First-principles data

[r²SCAN] double perovskite OsPr2LiO6: elastic stiffness constant C11 = 204 GPa, elastic stiffness constant C12 = 88.1 GPa, elastic stiffness constant C13 = 88.1 GPa, elastic stiffness constant C22 = 133 GPa, elastic stiffness constant C23 = 88.4 GPa, elastic stiffness constant C33 = 210 GPa
[r2SCAN+rVV10] CuInF6 (C2/m): elastic stiffness constant C44 = 11.7 GPa, elastic stiffness constant C55 = 100 GPa, elastic stiffness constant C66 = 11.8 GPa, elastic stiffness constant C15 = -27.8 GPa, elastic stiffness constant C25 = 15.6 GPa, elastic stiffness constant C35 = 1.9 GPa
[r²SCAN] Sc4TeSe2 (Cmcm, #63): elastic stiffness constant C44 = 19.2 GPa, elastic stiffness constant C55 = 33.4 GPa, elastic stiffness constant C66 = 59.8 GPa
[r²SCAN] AuFe2MnN (P4/mmm, #123): elastic stiffness constant C11 = 313 GPa, elastic stiffness constant C12 = 173 GPa, elastic stiffness constant C13 = 103 GPa, elastic stiffness constant C33 = 295 GPa, elastic stiffness constant C44 = 29.3 GPa, elastic stiffness constant C66 = 87.6 GPa